First-principles data

Formula	System	Functional	Remark	Result
InGaZnO4 quenched into the amorphous state at 270 K ps⁻¹	O atom (bonded to 2 In and 1 Ga; 3.10 Å from the defect) at an O vacancy (charge 0; the missing O was bonded to 1 In, 1 Ga and 2 Zn; nearest metals Zn at 1.7 Å, Zn at 1.7 Å, Ga at 1.7 Å, In at 2.4 Å and In at 3.4 Å)	r2SCAN	such values missed their lab check; a learned potential made the glass; includes a lasting rearrangement of the glass	C_Q (e²qQ/h) of ¹⁷O 4.68 MHz; asymmetry parameter η of the electric field gradient tensor 0.58
a-InGaZnO (In:Ga:Zn = 2:3:1)	O atom (bonded to 2 In, 1 Ga and 1 Zn; 2.69 Å from the defect) at interstitial H (charge -1; as H on metal; nearest metals Zn at 1.6 Å, Ga at 1.9 Å, Zn at 2.3 Å, Ga at 2.8 Å and Ga at 3.0 Å)	r2SCAN	such values missed their lab check; a learned potential made the glass; usually not the lowest form at this charge	C_Q (e²qQ/h) of ¹⁷O 2.77 MHz; asymmetry parameter η of the electric field gradient tensor 0.67
a-InGaZnO (In:Ga:Zn = 2:2:1)	O atom (bonded to 1 In and 2 Ga; 3.73 Å from the defect) at interstitial H (charge -1; as a hydroxyl; nearest metals Zn at 2.4 Å, Ga at 2.5 Å, In at 2.5 Å, In at 3.0 Å and Ga at 3.2 Å)	r2SCAN	such values missed their lab check; a learned potential made the glass; it may ionize in a larger cell; metals trap two of the electrons, and in HSE06 such forms are almost never as stable as charge +1; the sign means little, as η is near 1	C_Q (e²qQ/h) of ¹⁷O 4.02 MHz; asymmetry parameter η of the electric field gradient tensor 0.98
amorphous Ga-Zn oxide (Ga:Zn = 2:1)	O atom (bonded to 4 Ga; 3.43 Å from the defect) at an O vacancy holding one H (charge +1; as H on metal; the missing O was bonded to 3 Ga; nearest metals Ga at 1.8 Å, Ga at 2.0 Å, Ga at 2.3 Å, Zn at 3.2 Å and Ga at 3.3 Å)	LAK on r2SCAN geometries	such values missed their lab check; a learned potential made the glass	C_Q (e²qQ/h) of ¹⁷O 2.76 MHz
amorphous In-Zn-O with In:Zn = 2:1	O atom (bonded to 3 In and 1 Zn; 3.95 Å from the defect) at interstitial H (charge +1; as a hydroxyl; nearest metals In at 2.6 Å, In at 2.6 Å, Zn at 2.7 Å, Zn at 2.8 Å and Zn at 3.0 Å)	r2SCAN	such values missed their lab check; a learned potential made the glass; includes a lasting rearrangement of the glass; the sign means little, as η is near 1	C_Q (e²qQ/h) of ¹⁷O 1.11 MHz; asymmetry parameter η of the electric field gradient tensor 0.92
amorphous In-Zn-O with In:Zn = 5:1	O atom (bonded to 3 In and 1 Zn at 2.03 to 2.21 Å), undefected host, quenched structure no. 2	HSE06 on r2SCAN geometries	such values missed their lab check; a learned potential made the glass	C_Q (e²qQ/h) of ¹⁷O -1.76 MHz
amorphous In-Ga-O with In:Ga = 1:1	O atom (bonded to 2 In and 1 Ga at 1.85 to 2.16 Å), undefected host, quenched structure no. 4	r2SCAN with semicore states	such values missed their lab check; a learned potential made the glass	C_Q (e²qQ/h) of ¹⁷O 5.13 MHz
glassy In2O3	O atom (bonded to 4 In at 2.19 to 2.40 Å), undefected host, quenched structure no. 2	r2SCAN with semicore states	such values missed their lab check; a learned potential made the glass	C_Q (e²qQ/h) of ¹⁷O 2.48 MHz
glassy Ga2O3	O atom (bonded to 3 Ga at 1.83 to 2.11 Å), undefected host, quenched structure no. 2	r2SCAN with semicore states	such values missed their lab check; a learned potential made the glass	C_Q (e²qQ/h) of ¹⁷O -4.00 MHz
a-InGaZnO (In:Ga:Zn = 1:3:6)	O atom (bonded to 1 Ga and 3 Zn; 3.99 Å from the defect) at an O vacancy holding two H (charge +2; as one H on metal and a hydroxyl; the missing O was bonded to 1 In, 1 Ga and 2 Zn; nearest metals Ga at 1.9 Å, Zn at 2.0 Å, Zn at 2.2 Å, In at 3.1 Å and Ga at 3.5 Å)	LAK on r2SCAN geometries	such values missed their lab check; a learned potential made the glass	C_Q (e²qQ/h) of ¹⁷O 3.04 MHz
a-InGaZnO (In:Ga:Zn = 5:1:3)	O atom (bonded to 4 In; 3.23 Å from the defect) at interstitial H (charge +1; as a hydroxyl; nearest metals In at 2.5 Å, In at 2.7 Å, Zn at 2.8 Å, In at 2.9 Å and In at 3.0 Å)	HSE06 on r2SCAN geometries	such values missed their lab check; a learned potential made the glass	C_Q (e²qQ/h) of ¹⁷O -1.08 MHz
amorphous Ga-Zn-O with Ga:Zn = 1:2	O atom (bonded to 4 Zn; 3.14 Å from the defect) at interstitial H (charge +1; as a hydroxyl; nearest metals Ga at 2.4 Å, Zn at 2.5 Å, Zn at 2.5 Å, Zn at 2.6 Å and Zn at 2.8 Å)	r2SCAN	such values missed their lab check; a learned potential made the glass; includes a lasting rearrangement of the glass	C_Q (e²qQ/h) of ¹⁷O -1.90 MHz; asymmetry parameter η of the electric field gradient tensor 0.70
amorphous In-Ga-Zn oxide (In:Ga:Zn = 2:1:2)	O atom (bonded to 1 Ga and 3 Zn; 3.67 Å from the defect) at interstitial H (charge +1; as a hydroxyl; nearest metals Zn at 2.5 Å, Zn at 2.5 Å, Zn at 2.5 Å, In at 2.6 Å and In at 2.7 Å)	HSE06 on r2SCAN geometries	such values missed their lab check; a learned potential made the glass; the structure isn't a minimum in HSE06	C_Q (e²qQ/h) of ¹⁷O 2.76 MHz
amorphous In-Ga-Zn oxide (In:Ga:Zn = 1:2:1)	O atom (bonded to 2 Ga and 1 Zn at 1.83 to 2.03 Å), defect-free, quenched sample 4	HSE06 on r2SCAN geometries	such values missed their lab check; a learned potential made the glass	C_Q (e²qQ/h) of ¹⁷O -5.75 MHz
a-InGaZnO (In:Ga:Zn = 1:1:4)	O atom (bonded to 1 In and 2 Zn at 1.97 to 2.05 Å), undefected host, quenched structure no. 1	LAK on r2SCAN geometries	such values missed their lab check; a learned potential made the glass	C_Q (e²qQ/h) of ¹⁷O 5.72 MHz
amorphous In-Ga-Zn oxide (In:Ga:Zn = 2:1:3)	O atom (bonded to 2 In and 1 Ga; to 3 In and 1 Ga without the defect; 3.45 Å from the defect) at an O vacancy holding one H (charge +1; as H on metal; the missing O was bonded to 1 In and 2 Zn; nearest metals Zn at 2.0 Å, Zn at 2.2 Å, In at 2.5 Å, Zn at 3.0 Å and In at 3.1 Å)	r2SCAN	such values missed their lab check; a learned potential made the glass	C_Q (e²qQ/h) of ¹⁷O -3.15 MHz; asymmetry parameter η of the electric field gradient tensor 0.76
amorphous In-Ga-Zn oxide (In:Ga:Zn = 1:3:2)	O atom (bonded to 2 In and 1 Ga; 3.90 Å from the defect) at interstitial H (charge +1; as a hydroxyl; nearest metals Zn at 2.4 Å, Zn at 2.5 Å, In at 2.6 Å, Zn at 2.7 Å and Zn at 3.0 Å)	HSE06 on r2SCAN geometries	such values missed their lab check; a learned potential made the glass	C_Q (e²qQ/h) of ¹⁷O 4.92 MHz
a-InGaZnO (In:Ga:Zn = 4:2:3)	O atom (bonded to 2 In and 1 Zn; 2.93 Å from the defect) at an O vacancy holding two H (charge +2; as one H on metal and a hydroxyl; the missing O was bonded to 4 In; nearest metals In at 2.1 Å, In at 2.3 Å, In at 2.6 Å, In at 2.6 Å and In at 3.3 Å)	LAK on r2SCAN geometries	such values missed their lab check; a learned potential made the glass	C_Q (e²qQ/h) of ¹⁷O 4.96 MHz
a-InGaZnO (In:Ga:Zn = 2:1:1)	O atom (bonded to 1 In, 1 Ga and 2 Zn at 1.87 to 2.18 Å), undefected host, quenched structure no. 1	HSE06 on r2SCAN geometries	such values missed their lab check; a learned potential made the glass	C_Q (e²qQ/h) of ¹⁷O -2.01 MHz
a-InGaZnO (In:Ga:Zn = 3:1:1)	O atom (of a hydroxyl; neighbours In at 2.12 Å (which has 7 O), In at 2.18 Å (6 O); H at 0.992 Å; 0.99 Å from the defect) at interstitial H (charge +1; as a hydroxyl; nearest metals In at 2.4 Å, In at 2.8 Å, Zn at 2.8 Å, In at 2.8 Å and In at 2.9 Å)	r2SCAN	such values missed their lab check; a learned potential made the glass; the sign means little, as η is near 1	C_Q (e²qQ/h) of ¹⁷O -4.69 MHz; asymmetry parameter η of the electric field gradient tensor 0.89
a-InGaZnO (In:Ga:Zn = 3:1:2)	O atom (bonded to 2 In and 2 Zn; 3.56 Å from the defect) at an O vacancy holding two H (charge +2; as one H on metal and a hydroxyl; the missing O was bonded to 2 In and 1 Ga; nearest metals In at 2.1 Å, In at 2.4 Å, Ga at 2.4 Å, Ga at 3.2 Å and Zn at 3.5 Å)	HSE06 on r2SCAN geometries	such values missed their lab check; a learned potential made the glass; the sign means little, as η is near 1	C_Q (e²qQ/h) of ¹⁷O -3.16 MHz
amorphous Ga-Zn-O with Ga:Zn = 1:1	O atom (bonded to 1 Ga and 3 Zn; 2.88 Å from the defect) at an O vacancy holding one H (charge -1; as H on metal; the missing O was bonded to 2 Ga and 2 Zn; nearest metals Ga at 1.5 Å, Ga at 1.6 Å, Zn at 1.9 Å, Zn at 2.4 Å and Zn at 2.9 Å)	HSE06 on r2SCAN geometries	such values missed their lab check; a learned potential made the glass; metals trap two of the electrons, and in HSE06 such forms are almost never as stable as charge +1	C_Q (e²qQ/h) of ¹⁷O 3.94 MHz
a-InGaZnO (In:Ga:Zn = 10:1:1)	O atom (bonded to 3 In; 4.00 Å from the defect) at an O vacancy (charge 0; the missing O was bonded to 2 In and 1 Ga; nearest metals Ga at 1.8 Å, In at 2.1 Å, In at 2.6 Å, In at 3.1 Å and In at 3.2 Å)	LAK on r2SCAN geometries	such values missed their lab check; a learned potential made the glass; it may ionize in a larger cell; the sign means little, as η is near 1	C_Q (e²qQ/h) of ¹⁷O 2.65 MHz
amorphous In-Zn oxide (In:Zn = 1:2)	O atom (bonded to 1 In and 3 Zn; 3.34 Å from the defect) at an O vacancy holding two H (charge +2; as one H on metal and a hydroxyl; the missing O was bonded to 2 In and 2 Zn; nearest metals Zn at 2.0 Å, In at 2.1 Å, In at 2.6 Å, Zn at 3.0 Å and Zn at 3.0 Å)	HSE06 on r2SCAN geometries	such values missed their lab check; a learned potential made the glass	C_Q (e²qQ/h) of ¹⁷O -2.78 MHz